First-principles data

reaction HCOOH* + I* → HCOO* + HI* on Mo(110) precovered with 5.3 I per nm², 1.12 nm² of surface per periodic cell / rev-vdW-DF2 (remark: the layer rearranges into a higher form than its reference, and a lower one may exist) / length of the breaking O-H bond in the transition state 2.13 Å / H-I bond length in the transition state (forming bond) 1.68 Å / TS imaginary mode frequency with a frozen slab (absolute value) 66 1/cm / net charge on the adsorbate at the saddle point (Bader partitioning) -0.73 e / ZPE difference between transition state and initial state -0.14 eV
loss of one H atom from adsorbed HCOOH to the Ir(211) surface, leaving HCOO* and H*, at a fluorine precoverage of 12.8 atoms per nm², 1.09 nm² of surface per periodic cell / rev-vdW-DF2 (remark: the barrier may be too high, as the path starts above the reactants' lowest state; the layer rearranges into a higher form than its reference, and a lower one may exist) / length of the breaking O-H bond in the transition state 1.40 Å / TS imaginary mode frequency with a frozen slab (absolute value) 878 1/cm / net charge on the adsorbate at the saddle point (Bader partitioning) -0.11 e / ZPE difference between transition state and initial state -0.20 eV
*CH3CH2OH → *CH3CH2O + *H on CH3*-precovered Ru(0001), 5.9 CH3* nm⁻², 1.02 nm² of surface per periodic cell / rev-vdW-DF2 / length of the breaking O-H bond in the transition state 1.41 Å / TS imaginary mode frequency with a frozen slab (absolute value) 1108 1/cm / net charge on the adsorbate at the saddle point (Bader partitioning) -0.39 e / ZPE difference between transition state and initial state -0.23 eV